Ca3PtO6 (space group R-3), at 300 K by r2SCAN (remark: metallic, and in good metals electrons carry most of the heat; the lattice part leaves out scattering by electrons, so may be too high) -> a-axis lattice thermal conductivity 6.8 W/(m·K), b-direction phonon thermal conductivity k<sub>ph</sub> 6.8 W/(m·K), lattice thermal conductivity κ<sub>l</sub> in the c direction 6.1 W/(m·K)
MgSiB<sub>2</sub>O<sub>6</sub> (space group No. 148), calculated at 600 K by r2SCAN -> a-axis lattice thermal conductivity 14 W/(m·K), b-direction phonon thermal conductivity k<sub>ph</sub> 14 W/(m·K), lattice thermal conductivity κ<sub>l</sub> in the c direction 7.5 W/(m·K)
MoI<sub>3</sub> (space group No. 193), calculated at 300 K by r²SCAN+U+rVV10 -> a-axis lattice thermal conductivity 0.59 W/(m·K), b-direction phonon thermal conductivity k<sub>ph</sub> 0.59 W/(m·K), lattice thermal conductivity κ<sub>l</sub> in the c direction 7.0 W/(m·K)
YLaO<sub>2</sub>Te (space group No. 107), calculated at 600 K by r2SCAN -> a-axis lattice thermal conductivity 3.3 W/(m·K), b-direction phonon thermal conductivity k<sub>ph</sub> 3.3 W/(m·K), lattice thermal conductivity κ<sub>l</sub> in the c direction 1.1 W/(m·K)
V<sub>3</sub>CuO<sub>8</sub> (space group No. 2), calculated at 300 K by r2SCAN -> a-axis lattice thermal conductivity 8.0 W/(m·K), b-direction phonon thermal conductivity k<sub>ph</sub> 6.6 W/(m·K), lattice thermal conductivity κ<sub>l</sub> in the c direction 5.4 W/(m·K)
MgHgS2 (space group I-42d), at 300 K by r2SCAN -> κ<sub>L</sub> 1.2 W/(m·K), lattice thermal conductivity without isotope scattering 1.2 W/(m·K), κ<sub>lat</sub> (grain size 100 nm) 0.84 W/(m·K), lattice component of thermal diffusivity 0.75 mm²/s, volumetric specific heat at constant volume 1.55 MJ/(m³ K), anharmonic phonon line width in % of frequency (heat-capacity-weighted average) 4.0
double perovskite HfMgLa<sub>2</sub>O<sub>6</sub>, calculated at 300 K by r2SCAN -> a-axis lattice thermal conductivity 4.1 W/(m·K), b-direction phonon thermal conductivity k<sub>ph</sub> 3.5 W/(m·K), lattice thermal conductivity κ<sub>l</sub> in the c direction 4.2 W/(m·K)
ZnCu<sub>2</sub>O<sub>4</sub> (space group No. 141), calculated at 300 K by r2SCAN -> κ<sub>L</sub> 24 W/(m·K), lattice thermal conductivity without isotope scattering 25 W/(m·K), κ<sub>lat</sub> (grain size 100 nm) 15 W/(m·K), lattice component of thermal diffusivity 8.4 mm²/s, volumetric specific heat at constant volume 2.85 MJ/(m³ K), anharmonic phonon line width in % of frequency (heat-capacity-weighted average) 1.2
MnCoP<sub>2</sub>O<sub>7</sub> (space group No. 1), calculated at 300 K by r²SCAN+U -> a-axis lattice thermal conductivity 2.0 W/(m·K), b-direction phonon thermal conductivity k<sub>ph</sub> 1.8 W/(m·K), lattice thermal conductivity κ<sub>l</sub> in the c direction 1.8 W/(m·K)
Li<sub>3</sub>Fe<sub>2</sub>P<sub>3</sub>O<sub>12</sub> (space group No. 148), calculated at 300 K by r²SCAN+U -> a-axis lattice thermal conductivity 2.9 W/(m·K), b-direction phonon thermal conductivity k<sub>ph</sub> 2.9 W/(m·K), lattice thermal conductivity κ<sub>l</sub> in the c direction 2.9 W/(m·K)
Y2Ti2O5Se2 (space group I4/mmm), at 600 K by r2SCAN -> a-axis lattice thermal conductivity 3.7 W/(m·K), b-direction phonon thermal conductivity k<sub>ph</sub> 3.7 W/(m·K), lattice thermal conductivity κ<sub>l</sub> in the c direction 1.6 W/(m·K)
U<sub>3</sub>CuO<sub>10</sub> (space group No. 2), calculated at 600 K by r2SCAN -> κ<sub>L</sub> 2.3 W/(m·K), lattice thermal conductivity without isotope scattering 2.3 W/(m·K), κ<sub>lat</sub> (grain size 100 nm) 1.9 W/(m·K), lattice component of thermal diffusivity 0.86 mm²/s, volumetric specific heat at constant volume 2.64 MJ/(m³ K), anharmonic phonon line width in % of frequency (heat-capacity-weighted average) 5.8
Mg3FeSi2O8 (space group Pmc21), at 300 K by r²SCAN+U -> κ<sub>L</sub> 7.7 W/(m·K), lattice thermal conductivity without isotope scattering 7.7 W/(m·K), κ<sub>lat</sub> (grain size 100 nm) 5.3 W/(m·K), lattice component of thermal diffusivity 2.8 mm²/s, volumetric specific heat at constant volume 2.69 MJ/(m³ K), anharmonic phonon line width in % of frequency (heat-capacity-weighted average) 1.4
LaGaOS2 (space group Pbcm), at 600 K by r2SCAN -> a-axis lattice thermal conductivity 1.3 W/(m·K), b-direction phonon thermal conductivity k<sub>ph</sub> 1.4 W/(m·K), lattice thermal conductivity κ<sub>l</sub> in the c direction 1.7 W/(m·K)
AlIn<sub>2</sub>FeO<sub>6</sub> (space group No. 146), calculated at 600 K by r²SCAN+U -> a-axis lattice thermal conductivity 5.0 W/(m·K), b-direction phonon thermal conductivity k<sub>ph</sub> 5.0 W/(m·K), lattice thermal conductivity κ<sub>l</sub> in the c direction 5.0 W/(m·K)
Ga<sub>2</sub>Cu<sub>2</sub>SeS<sub>3</sub> (space group No. 5), calculated at 600 K by r2SCAN -> κ<sub>L</sub> 4.1 W/(m·K), lattice thermal conductivity without isotope scattering 4.1 W/(m·K), κ<sub>lat</sub> (grain size 100 nm) 2.2 W/(m·K), lattice component of thermal diffusivity 1.9 mm²/s, volumetric specific heat at constant volume 2.09 MJ/(m³ K), anharmonic phonon line width in % of frequency (heat-capacity-weighted average) 6.0
spinel MgEr<sub>2</sub>Se<sub>4</sub>, calculated at 600 K by r²SCAN+rVV10 -> κ<sub>L</sub> 2.4 W/(m·K), lattice thermal conductivity without isotope scattering 2.4 W/(m·K), κ<sub>lat</sub> (grain size 100 nm) 1.5 W/(m·K), lattice component of thermal diffusivity 1.6 mm²/s, volumetric specific heat at constant volume 1.51 MJ/(m³ K), anharmonic phonon line width in % of frequency (heat-capacity-weighted average) 3.1
CrGaGeO<sub>6</sub> (space group No. 102), calculated at 600 K by r²SCAN+U -> κ<sub>L</sub> 5.4 W/(m·K), lattice thermal conductivity without isotope scattering 5.4 W/(m·K), κ<sub>lat</sub> (grain size 100 nm) 4.5 W/(m·K), lattice component of thermal diffusivity 1.3 mm²/s, volumetric specific heat at constant volume 3.98 MJ/(m³ K), anharmonic phonon line width in % of frequency (heat-capacity-weighted average) 4.9
Sr<sub>4</sub>SbAsO (space group No. 107), calculated at 600 K by r²SCAN+rVV10 -> κ<sub>L</sub> 1.0 W/(m·K), lattice thermal conductivity without isotope scattering 1.0 W/(m·K), κ<sub>lat</sub> (grain size 100 nm) 0.87 W/(m·K), lattice component of thermal diffusivity 0.74 mm²/s, volumetric specific heat at constant volume 1.41 MJ/(m³ K), anharmonic phonon line width in % of frequency (heat-capacity-weighted average) 7.2
warwickite-type MgScO<sub>4</sub>B, calculated at 300 K by r2SCAN -> κ<sub>L</sub> 6.5 W/(m·K), lattice thermal conductivity without isotope scattering 6.6 W/(m·K), κ<sub>lat</sub> (grain size 100 nm) 4.8 W/(m·K), lattice component of thermal diffusivity 2.4 mm²/s, volumetric specific heat at constant volume 2.67 MJ/(m³ K), anharmonic phonon line width in % of frequency (heat-capacity-weighted average) 2.4
RuAlSrO<sub>6</sub> (space group No. 149), calculated at 600 K by r2SCAN -> a-axis lattice thermal conductivity 2.1 W/(m·K), b-direction phonon thermal conductivity k<sub>ph</sub> 2.1 W/(m·K), lattice thermal conductivity κ<sub>l</sub> in the c direction 1.3 W/(m·K)
BiCu<sub>2</sub>O<sub>6</sub>As (space group No. 62), calculated at 300 K by r2SCAN -> κ<sub>L</sub> 2.9 W/(m·K), lattice thermal conductivity without isotope scattering 2.9 W/(m·K), κ<sub>lat</sub> (grain size 100 nm) 2.3 W/(m·K), lattice component of thermal diffusivity 1.1 mm²/s, volumetric specific heat at constant volume 2.58 MJ/(m³ K), anharmonic phonon line width in % of frequency (heat-capacity-weighted average) 1.9
RuMgO<sub>4</sub> (space group No. 14), calculated at 600 K by r2SCAN -> κ<sub>L</sub> 4.2 W/(m·K), lattice thermal conductivity without isotope scattering 4.3 W/(m·K), κ<sub>lat</sub> (grain size 100 nm) 3.7 W/(m·K), lattice component of thermal diffusivity 1.2 mm²/s, volumetric specific heat at constant volume 3.56 MJ/(m³ K), anharmonic phonon line width in % of frequency (heat-capacity-weighted average) 4.7
TiMnNa<sub>2</sub>S<sub>4</sub> (space group No. 10), calculated at 300 K by r2SCAN -> a-axis lattice thermal conductivity 1.6 W/(m·K), b-direction phonon thermal conductivity k<sub>ph</sub> 2.5 W/(m·K), lattice thermal conductivity κ<sub>l</sub> in the c direction 1.4 W/(m·K)